Simulation summary

- a free-standing (001) film of 6 cation layers cut from polar orthorhombic (Pca21) HfO2, polar axis c, 1×2 cell, with 2 × (OH⁻ added on the positive face and H⁺ added on the negative face), doped with 1 Y for Hf and 1 interstitial H per 52 Å² cell, dopants in the middle layers: r2SCAN+rVV10 (remark: not checked against measurements; includes a lasting rearrangement of the host) solution energy (taking up bixbyite Y2O3 and H2O and giving off monoclinic HfO2) -0.050 eV per Y